[DFT-HSE06] CaTiF6 (calcium hexafluorotitanate) in Fm-3m, (001) face, t_film = 16.5 Å: theoretical minimum direct energy gap = 6.958 eV
[r2SCAN+D3(BJ)] LiBa2CuP2 in P-6m2: theoretical minimum direct energy gap = 0.843 eV
[HSE12s] cesium palladium sulfide Cs2PdS2 in Immm, (010) face, t_film = 7.4 Å: theoretical minimum direct energy gap = 2.110 eV
[DFT-HSE06] yttrium nickel bromide Y6NiBr10 in P-1, (010) face, t_film = 8.1 Å: theoretical minimum direct energy gap = 1.190 eV